DFT results

crystal & symmetry & system & theory & remark & result \\
\hline
Ta4NbN5 & P-6m2 & - & DFT-PBE & doubtful: it includes the strain energy of another functional's geometry & ΔEf -1.2 eV atom⁻¹ \\
AlGaNP & Pm & +0.75% shear strain between [001] and [100] & PET-OMat-S (machine-learned potential) & without LO-TO splitting & ω_max(Γ) 669 cm⁻¹ \\
NbW₂MoS₈ & Pmm2, orthorhombic & - & PBE+D3(BJ) & - & unit-cell parameter a 3.191 angstrom; unit-cell parameter b 11.96 angstrom; lattice constant c 5.532 angstrom; volumetric mass density 6.393 g cm⁻³; nearest-neighbor distance averaged over all atoms 2.410 angstrom; min. S–1NN distance 2.404 angstrom \\
NaSnP & P6₃mc, hexagonal & - & PET-OMAD-S (machine-learned potential) & - & atomic volume 25 Å3/atom \\